Simulation summary

Formula & Space group & System & Method & Remark & Result \\
\hline
HfN5NbZr3 & I4mm & F_N (next to 4 Hf, 1 Nb and 1 Zr), 1 in 25 & r2SCAN+D3(BJ)+SOC & - & density of electronic states g(E) within roughly 0.4 eV on either side of the Fermi level 0.297 states/eV per atom \\
half-Heusler GePdZr & F-43m & Hf_Zr, 1 in 8 & DFT-PBEsol & - & energy of substitution 0.21 eV \\
Ni9Zn2Sb & P4/mmm & P substituting for Sb, 1 in 4 & DFT-r2SCAN & - & a-axis lattice constant 3.577 Å; c-axis lattice parameter 10.65 Å; avg. dopant–NN distance (12 neighbors) 2.482 Å; relative change in volume per atom -1.553 % \\
CuPt2 & P-1 & neutral V_Cu (next to 2 Cu and 10 Pt), 36-atom cell & DFT-r2SCAN & - & density of electronic states g(E) within roughly 0.4 eV on either side of the Fermi level 0.849 states/eV per atom \\
TiMoC2 & R3m & Si substituting for C (site 2 of 2), 12.5% Si & SOGGA & - & density of electronic states g(E) within roughly 0.4 eV on either side of the Fermi level 0.184 states/eV per atom \\
LaO5TiY & P1 & neutral Ti_La, 32-atom cell & GAM & - & total spin magnetic moment of the cell 1 Bohr magnetons; highest spin magnetic moment among all atomic sites 0.670 Bohr magnetons \\
Pb3Sn2S2Se3 & R3m & (11-20) surface, 8.4 Å film & DFT-HSE06 & doubtful: the cells may differ in a second way, such as a distortion that only some of them made, so their differences needn't come from the stated change & theoretical E_g 1.54 eV \\
Hf4S2Se5Te & Pm & Sb_Se (site 4 of 5), 1 in 20 & HSE06+D3(BJ) & - & theoretical HOMO-LUMO gap 0.000 eV; theoretical largest spacing between adjacent energy levels near the Fermi level 0.303 eV \\